Calculated properties

* Ag$_{3}$ScZn$_{2}$ [P6$_{3}$/mmc]: GGA-PBEsol wavenumber of the lowest-lying optical phonon at the Brillouin zone centre (negative if imaginary) 45.22 cm-1
* At$_{2}$Pb [P6$_{3}$mc]: rVV10 wavenumber of the lowest-lying optical phonon at the Brillouin zone centre (negative if imaginary) 15.24 cm-1
* CoNi$_{3}$Pd [Cm]: GGA-PBEsol wavenumber of the lowest-lying optical phonon at the Brillouin zone centre (negative if imaginary) 140.0 cm-1
* As$_{2}$CuPd$_{7}$ [I4/mmm]: PET-OMAD-S (machine-learned potential) wavenumber of the lowest-lying optical phonon at the Brillouin zone centre (negative if imaginary) 73.56 cm-1
* CoCuSn$_{2}$ [P-3m1]: PET-OMat-S (machine-learned potential) wavenumber of the lowest-lying optical phonon at the Brillouin zone centre (negative if imaginary) 127.7 cm-1
* PbMnBr4 [P2/m]: rVV10 wavenumber of the lowest-lying optical phonon at the Brillouin zone centre (negative if imaginary) 41.46 cm-1
* AuBiTe [P213]: PET-OMat-S (machine-learned potential) wavenumber of the lowest-lying optical phonon at the Brillouin zone centre (negative if imaginary) 22.82 cm-1
* ZrCuAl [P-62m]: PET-OMat-S (machine-learned potential) wavenumber of the lowest-lying optical phonon at the Brillouin zone centre (negative if imaginary) 125.7 cm-1
* MoTaW$_{4}$ [P2$_{1}$/m]: EAM (force field) wavenumber of the lowest-lying optical phonon at the Brillouin zone centre (negative if imaginary) 98.96 cm-1
* Ga$_{2}$OSc$_{4}$ [I4/mmm]: GGA-PBEsol wavenumber of the lowest-lying optical phonon at the Brillouin zone centre (negative if imaginary) 112.5 cm-1
* FeSi$_{2}$Zr$_{2}$ [C2/m]: GGA-PBEsol wavenumber of the lowest-lying optical phonon at the Brillouin zone centre (negative if imaginary) 131.3 cm-1
* SrRh2As2 [P21/c]: GGA-PBEsol wavenumber of the lowest-lying optical phonon at the Brillouin zone centre (negative if imaginary) 32.29 cm-1
* CoNi$_{2}$Si$_{4}$V$_{2}$ [I4mm]: GGA-PBEsol wavenumber of the lowest-lying optical phonon at the Brillouin zone centre (negative if imaginary) 125.0 cm-1
* V2IrC [R3m]: GGA-PBEsol wavenumber of the lowest-lying optical phonon at the Brillouin zone centre (negative if imaginary) 114.8 cm-1
* C$_{2}$PSV$_{4}$ [P-6m2]: GGA-PBEsol wavenumber of the lowest-lying optical phonon at the Brillouin zone centre (negative if imaginary) 144.9 cm-1
* AgCu$_{6}$ [Immm]: EAM (force field) wavenumber of the lowest-lying optical phonon at the Brillouin zone centre (negative if imaginary) 65.72 cm-1